First-principles data

r2SCAN with semicore states gives an O atom (bonded to 1 In and 3 Zn at 2.00 to 2.18 Å) in a-In-Zn-O (cation ratio In:Zn = 1:5) (defect-free, quenched sample 1) (remark: such values missed their lab check; a learned potential made the glass) a ¹⁷O QCC (C_Q) of 5.82 MHz.
LAK on r2SCAN geometries gives a Ga atom (bonded to 5 O; 3.97 Å from the defect) at interstitial H (charge -1; as H on metal; nearest metals Ga at 1.7 Å, Ga at 2.0 Å, Ga at 2.2 Å, Ga at 2.7 Å and Ga at 2.9 Å) in a-Ga-Zn-O (cation ratio Ga:Zn = 5:1) (remark: such values missed their lab check; a learned potential made the glass; usually not the lowest form at this charge) a gallium-71 quadrupolar coupling C_Q of 20.2 MHz.
PBEsol (partly with r2SCAN force constants) + T-matrix and Boltzmann transport predicts that Ti at the In position in c-indium oxide (C2-symmetric In site, charge +1, no free-carrier scattering, 1e20 defects/cm³) (remark: the same calculation in r2SCAN missed its lab check on dopants that give free carriers; the defect's scattering is probably a little low) has a mean inverse phonon lifetime at 0.5 THz from defect-induced force-constant changes alone of 0.011 ns⁻¹, a mean inverse phonon lifetime at 1 THz from defect-induced force-constant changes alone of 0.18 ns⁻¹, a mean inverse phonon lifetime at 1.5 THz from defect-induced force-constant changes alone of 1.0 ns⁻¹, a mean inverse phonon lifetime at 2 THz from defect-induced force-constant changes alone of 4.0 ns⁻¹, a mean inverse phonon lifetime at 3 THz from defect-induced force-constant changes alone of 23 ns⁻¹ and a mean inverse phonon lifetime at 4 THz from defect-induced force-constant changes alone of 33 ns⁻¹.
LC-ωPBE-D3(BJ)/SMD//B3LYP-D4 predicts that Ti–N bond cleavage in Ti(OH)3-NHTi(OH)3 (a cluster model of the oxidized titanium nitride surface) by Cl⁻ in aqueous solution (3 further explicit waters, etchant at 1 mol/L, a path on which the metal first binds the new group) (remark: this method missed its lab check; a lower path may exist; the metal has fewer neighbors than in many solids, so may react far more easily than its film; the metal may hold too few waters; ωB97M-V's barriers on metals are below measured ones; forms with a further bridge, which can be much lower, were left out) has a Gibbs free energy of activation ΔG‡ at 25 °C for the greatest climb from the reactants or any previously reached minimum of 120.1 kJ mol⁻¹ and a log10 of the per-bond transition state theory rate in s⁻¹ at 25 °C in 1 M etchant of -8.3.
r2SCAN+rVV10//rev-vdW-DF2 predicts that solid Ag(C9H27Si4)(C11H20N2) (C9H27Si4 has SMILES C[Si](C)(C)[Si-]([Si](C)(C)C)[Si](C)(C)C, C11H20N2 has SMILES CC(C)(C)n1[c-][n+](C(C)(C)C)cc1) (molecular crystal, space group P21/c, 4 formula units per primitive cell) (remark: the same calculation in rev-vdW-DF2 missed its lab check on differences between like compounds) has a static energy of sublimation ΔE_sub, phonons and molecular vibrations excluded of 161.4 kJ mol⁻¹ and a molar enthalpy of sublimation at T = 298 K, taken as the electronic sublimation energy minus 2RT of 156.5 kJ mol⁻¹.
HISS + transition-state theory with a kT/h prefactor predicts that normal Ga-O bond near the interface of a-HfO2 on a-InGa3Zn2O8 (1.6 Å into the amorphous InGa3Zn2O8 from interface 2, total charge 0, reaction: among the atoms of Ga-O + H2, a step that breaks Ga-O, In-O, In-O, Hf-O, Hf-H and H-H and forms In-H, O-Hf and O-H) (remark: one path at one site in one model; a more direct path may be much lower; the products have a lower arrangement; not checked against measurements) has a log10 k_−1 (k_−1 in s⁻¹, reverse step, ZPE-corrected) at 125 °C of 10.4 and a log10 k_−1 (k_−1 in s⁻¹, reverse step, ZPE-corrected) at 400 °C of 11.6.
rev-vdW-DF2 gives CH3C(O)2CHC(CH3)O* → acac* + O* on the Mo(110) surface (acac: acetylacetonate) a dTS(C-O), breaking bond of 1.75 Å, an abs(ν_imag) at the TS, rigid slab of 318 1/cm, a net Bader charge on the adsorbate in the activated complex of -2.38 e and a ZPE(TS) − ZPE(reactant state) of -0.03 eV.
ωB97M-V//r2SCAN+rVV10 predicts that the etch step (*O)SiF3 + HF(g) + NH3(g) → *OH + NH3(g) + SiF4(g) (HF breaking the last Si-O back bond, with NH3 as the proton's relay; once the site has reacted with 2 HF) on amorphous SiO2 with 4.1 OH per nm² (at a site where one Si atom starts bonded to F at 1.56, F at 1.57, F at 1.57, O at 1.60 Å, 1.45 nm² cell) (remark: r2SCAN+rVV10 missed its lab check on barriers; one patch of a glass that a learned potential made; one site of one small amorphous model; the surface is metastable, as it has a lower form) has an activation energy barrier, intermediate as reference of 0.65 eV, an ETS relative to the separated reactants of -0.84 eV, a reverse barrier from an intermediate of 0.58 eV and an overall barrier height with desorption, max(Ej − Ei) for state j after state i of 1.33 eV.